First-principles data

1. Sn3GeSe8 (space group C2/m): HSE06+D3(BJ) (remark: doubtful: it includes the strain energy of another functional's geometry) ΔE relative to the P-3m1 configuration -0.053 meV atom⁻¹
2. ZrTaC2 (space group P3m1): r2SCAN (remark: doubtful: it includes the strain energy of another functional's geometry) ΔE relative to the P-3m1 configuration -23.96 meV atom⁻¹